Computed values

| crystal | case | theory | remark | result |
|---|---|---|---|---|
| amorphous InZnO_x (In/Zn = 1/1) | O atom (bonded to 1 In and 3 Zn; 3.08 Å from the defect) at an O vacancy holding one H (charge -1; as H on metal; the missing O was bonded to 1 In and 2 Zn; nearest metals Zn at 1.8 Å, In at 2.4 Å, Zn at 2.4 Å, In at 3.4 Å and Zn at 3.7 Å) | r2SCAN meta-GGA | not checked against measurements; a learned potential made the glass; it may ionize in a larger cell; metals trap two of the electrons, and in HSE06 such forms are almost never as stable as charge +1; without the cell's charged background, about 0.2 eV higher per unit of positive charge; with the core hole its sign may differ | initial-state O 1s core-level binding energy shift relative to the O average in the defect-free film -0.33 eV; initial-state ΔBE(O 1s) vs. the same atom without the defect 0.03 eV |
| bare AlN(10-10) | F atom (in BF2; bonded to B) of reacted BF3 (split into BF2 (on Al and N) and F (on Al)), coverage 1.08 per nm² | r2SCAN ΔSCF on r2SCAN+rVV10 geometries | its lab check passed, but had no case like this; other products may be lower | binding energy Eb of the fluorine 1s level with respect to the vacuum level of the surface without adsorbates (calibrated to one measured line) 692.56 eV |
| a-HfO2 with OH coverage of 6.7 nm⁻² | C atom (in a molecule with no bond to the surface; bonded to 3 H and S) of intact adsorbed MeSO3H, 0.84 nm⁻² coverage | r2SCAN ΔSCF on r2SCAN+rVV10 geometries | its lab check passed, but had no case like this; one small patch, and a learned potential made the glass; at best metastable, as a reacted form is lower | binding energy Eb of the carbon 1s level with respect to the vacuum level of the surface without adsorbates (calibrated to one measured line) 290.32 eV |
| Si dangling bond backed by two Si and one Ge near the SiO2/Si0.75Ge0.25(110) interface, with the Si0.75Ge0.25 strained to Si | 0.8 Å into the Si0.75Ge0.25 from interface 2, total charge +1, reaction: Si-H + H in a bond of the channel → bare Si + H2 | HSE06 hybrid DFT | one path at one site in one model; an end point may not be fully relaxed; more than one step, with one saddle converged; the path dips below its end; this method missed its lab check | backward barrier 0.50 eV |
| alpha-alumina | hydrogen in an interstitial position complexed with substitutional zinc on the aluminum site (H_i–Zn_Al), overall spin moment 0 μB when the defect charge is 0, 1 μB when it is -1, metastable arrangement when it is -1 | r2SCAN meta-GGA | one charge is never the lowest (negative U); this method missed its lab check | E(0/-1) - E_VBM 5.95 eV; E_CBM - E(0/-1) 1.20 eV |
| hydroxyl-terminated hexagonal La2O3(0001) with a surface OH density of 10.0 nm⁻² | Zr atom (in C9H24N3Zr; bonded to 3 N, and to 2 O of the surface) of the adsorbed product of the step O-H* + Zr(NEtMe)4 → O-Zr(NEtMe)3* + HNEtMe, 0.83 nm⁻² coverage | r2SCAN ΔSCF on r2SCAN+rVV10 geometries | not checked against measurements; one of several forms of this termination; the surface is metastable, as it has a lower form; the product may have lower forms; less sure for a transition metal in a compound | initial-state part of the Zr 3d5/2 shift (relative to Zr bonded to 4 N in gaseous Zr(NEtMe)4) -0.48 eV |
| amorphous In-Ga-Zn-O (In:Ga:Zn = 5:1:3) | Ga atom (bonded to 4 O; 3.20 Å from the defect) at interstitial H (charge +1; as a hydroxyl; nearest metals Ga at 2.3 Å, In at 2.5 Å, Ga at 2.8 Å, In at 2.9 Å and Zn at 3.0 Å) | LAK on r2SCAN geometries | such values missed their lab check; a learned potential made the glass; includes a lasting rearrangement of the glass | quadrupole interaction constant C_Q of the ⁷¹Ga nucleus 20.9 MHz |
| bare Ru(0001) | band of the bend of CH bonded to two C and Ru (the 4th highest in wavenumber of 4 such; 2 modes per cell) at the reacting site after the step Cu(acac)2 → Cu(acac)* + acac*, 1.0 nm² cell | r2SCAN+rVV10 | not checked against measurements; the product may have lower forms | infrared intensity I⊥ (per cell, field perpendicular to the surface plane) 4.6 km/mol |
| gas-phase protonolysis TS for MoBr4 + CH3CH(CH3)OH → Mo(CH3CH(CH3)O)Br3 + HBr | along the triplet reaction coordinate | ωB97X-D3(BJ) | - | imaginary-mode wavenumber (magnitude) 657 cm-1; overall charge on the first reactant's atoms by Hirshfeld (stockholder) partitioning -0.07 e; Nα − Nβ on the first reactant fragment 1.95 |
| interstitial B atom in the vicinity of the a-Al2O3/a-InGa3Zn2O8 interface | 1.4 Å into the amorphous InGa3Zn2O8 from interface 2, bonded to 4 O at charge +3, bonded to 1 Ga + 2 O at charge +1 | HISS | one site in one model; a metastable level in HSE06; includes a wider rearrangement of the stack; the defect moves or rebonds away from this site; the same calculation in HSE06 missed its lab check | (+2/+1) charge transition level above the a-InGa3Zn2O8 VBM 1.95 eV |
| bare monoclinic ZrO2(-111) | Si atom (bonded to 2 H and 2 N, and to O of the surface) of intact adsorbed SiH2(NHtBu)2, coverage 0.75 per nm² | PBEsol ΔSCF on r2SCAN+rVV10 geometries | not checked against measurements | core-level Si 2p3/2 binding-energy shift (relative to Si bonded to 2 H and 2 N in gaseous SiH2(NHtBu)2) 0.22 eV |
| amorphous In-Ga-Zn-O (In:Ga:Zn = 3:1:1) | O atom (neighbours In at 2.05 Å (which has 6 O), In at 2.12 Å (6 O), In at 2.15 Å (6 O), In at 2.53 Å (6 O)), defect-free quenched configuration #7, spectral broadening 1 eV, measured ZnO peak used as the energy calibration standard | r2SCAN with a full core hole | not checked against measurements; a learned potential made the glass | peak absorption cross section at the oxygen K edge (1st peak out of 2) 1.15 Mb; O K-edge absorption cross section at the 2nd of 2 peaks 0.85 Mb |
| the aqueous cleavage of the Sc-N bond of ScF2(H2O)-NHSc(OH)2(H2O) (a cluster model of ScN) by HCl | 3 further explicit waters, etchant at 1 mol/L, its parts already together, a path on which the metal first binds the new group | PBE0-D3(BJ)/SMD//B3LYP-D4 | this method missed its lab check; the change with temperature is unreliable; the metal has fewer neighbors than in many solids, so may react far more easily than its film; the metal may hold too few waters; ωB97M-V's barriers on metals are below measured ones; forms with a further bridge, which can be much lower, were left out | log₁₀(k_TST/s⁻¹) per bond (80 °C, [preassociated etchant] = 1 M) 5.2 |
| a bilayer of MoSSe (S-Mo-Se from the bottom) on MoSSe (Se-Mo-S from the bottom) in AbA BcB stacking | under a vertical pressure of 8 GPa, sites lettered from the bottom, anions in capitals | rev-vdW-DF2 | not checked against measurements | valence-band maximum (VBM) vs. vacuum above the slab -4.429 eV; vacuum-aligned CBM (top-side vacuum reference) -4.091 eV |
| monoclinic (P21/c) ZrO2 with Y on 3.12% of the cation sites, Gd on 3.12% of the cation sites and compensating vacancies on 1.56% of the O sites | stress-free, one quasi-random Zr30YGdO63 cell | r2SCAN+rVV10 | - | angle between the a and c axes of the monoclinic cell (β) 99.1 degrees; unit-cell volume per cation site 35.56 Å³ |
| gaseous WI2 | name: tungsten diiodide | G0W0@ωB97X-D3(BJ)//ωB97X-D3(BJ) | not checked against measurements | ionisation energy of occupied level 1, counted from the highest, degenerate levels grouped 7.7 eV; ionisation energy of occupied level 2, counted from the highest, degenerate levels grouped 8.9 eV; ionisation energy of occupied level 3, counted from the highest, degenerate levels grouped 9.0 eV; ionisation energy of occupied level 4, counted from the highest, degenerate levels grouped 10.1 eV; ionisation energy of occupied level 5, counted from the highest, degenerate levels grouped 10.2 eV; ionisation energy of occupied level 6, counted from the highest, degenerate levels grouped 10.4 eV |
| amorphous Nb2O5 | reaction Nb-O + HBr → Nb-Br + H-O of one molecule with one Nb-O bond, at one 2.01 Å bond picked as typical, with the attacked Nb bonded to 5 O, and the leaving O to 2 Nb at an angle of 141° to the bond, in the product | r2SCAN+rVV10 | a learned potential made the glass; other bonds change too; the molecule splits at another bond first; the attacked bond doesn't fully break | Nb–O distance for the scissile bond (attacked to departing atom) 2.39 Å; r(Nb_attacked–Br_molecule) 2.81 Å; internuclear distance r from the transferred H to the Br of the attacking molecule 4.83 Å; separation between the departing oxygen and the hydrogen being transferred 0.97 Å |
| Zr substituting for one Cu atom at a depth of 3.7 Å in Cu(110) | - | BEEF-vdW on rescaled rev-vdW-DF2 geometries | the same calculation in rev-vdW-DF2 missed its lab check on pure metals | reaction energy ΔE for host + Zr(s) → Zr-substituted host + Cu(s) 0.45 eV |
| reaction Co(EtCp)2* → Co(EtCp)* + (EtCp)* on Si-terminated CoSi2(111) precovered with 2.7 N(CH3)2 per nm² | surface cell area 1.49 nm² | RPBE//rev-vdW-DF2 | - | apparent activation energy relative to the gas-phase reactant 3.53 eV |
| Si on Hf's site near the interface of monoclinic HfO2(001) on amorphous SiO2 | 1.3 Å into monoclinic HfO2 from interface 1, site bonded to 7 O | r2SCAN meta-GGA | one site in one model; a metastable level in HSE06; the same calculation in HSE06 missed its lab check | trap energy above the monoclinic HfO2 valence band, +1/0 transition 0.38 eV; trap energy above the monoclinic HfO2 valence band, -1/-2 transition 4.08 eV |
| diffusion of the pair of substitutional P and a vacancy on Si sites along the (103)[010] symmetric tilt grain boundary in C11b MoSi2 | - | RPBE | not checked against measurements | migration activation energy Ea,m parallel to [010] 1.63 eV; migration activation energy Ea,m parallel to [-301] 2.05 eV; lowest-direction migration energy relative to bulk 0.86 eV; migration barrier in the easiest direction minus the bulk's, plus the segregation energy -0.46 eV |
| Si vacancy near the interface between SiO2 and relaxed Si0.5Ge0.5(001) | 1.8 Å into the Si0.5Ge0.5 from interface 2, at a site bonded to 1 Ge + 1 O + 2 Si | HSE06 hybrid DFT | one site in one model; not converged with the cell's size; this method missed its lab check | energy of the 0/-1 transition level relative to the valence-band edge of Si0.5Ge0.5 0.24 eV; CTL (0/-1) depth below the Si0.5Ge0.5 CBM 0.68 eV; (0/-1) charge transition level above the a-SiO2 VBM 4.50 eV; depth of the (0/-1) defect level below the conduction band edge of amorphous SiO2 2.97 eV; energy of the -1/-2 transition level relative to the valence-band edge of Si0.5Ge0.5 0.69 eV; CTL (-1/-2) depth below the Si0.5Ge0.5 CBM 0.23 eV |
| Ge–O bond cleavage by H3PO4 in the germanium silicate cluster model GeF3-OSi(OH)3 in aqueous solution | 3 additional explicit water molecules, 1 M etchant, associative mechanism | ωB97M-V/SMD//B3LYP-D4 | this method missed its lab check | ΔG(separated reactants → adduct Int4) at 25 °C -33.6 kJ/mol; free energy of intermediate 5 (adduct) at 25 °C with respect to the separated reactants -31.2 kJ/mol; free-energy change at 25 °C on going from the separated reactants to the sixth transition state (cleavage of the Ge-O bond) -1.4 kJ/mol; ΔG(separated reactants → product complex) at 25 °C -17.8 kJ/mol |
| amorphous In-Ga-Zn-O (In:Ga:Zn = 2:3:1) | O atom (of a hydroxyl; neighbours Ga at 2.10 Å (which has 6 O), In at 2.29 Å (6 O), Zn at 2.32 Å (5 O); H at 0.989 Å; 0.99 Å from the defect) at interstitial H (charge +1; as a hydroxyl; nearest metals Ga at 2.5 Å, Zn at 2.6 Å, Zn at 2.8 Å, In at 2.9 Å and In at 2.9 Å), broadened by 1 eV, energy scale aligned to the experimental peak of ZnO | r2SCAN with half a core hole | not checked against measurements; a learned potential made the glass | peak absorption cross section at the oxygen K edge (1st peak out of 2) 0.78 Mb; O K-edge absorption cross section at the 2nd of 2 peaks 1.68 Mb |